DFT results

* Ti<sub>6</sub>MoSb<sub>2</sub> [P-62m]: r2SCAN d<sub>NN</sub>(Ti–Mo) 2.52 angstrom, d<sub>NN</sub>(Ti–Sb) 2.82 angstrom